Computed values

crystal; case; theory; remark; mean length of the stretching bonds [Å]; Cartesian force constant between the bond's two atoms (along the bond) [eV/Å²]
α-cristobalite SiO₂(101) with OSi(CH3)3 and OH surface densities of 2.4 and 2.4 nm⁻², respectively; band of the Si-C stretch of CH3 bonded to Si (one mode per cell) at the reacting site after the step O-H* + HfCl4 → O-HfCl3* + HCl, 1.6 nm² cell; r²SCAN+rVV10; "one of several forms of this termination; the product may have lower forms"; 1.866; 14.5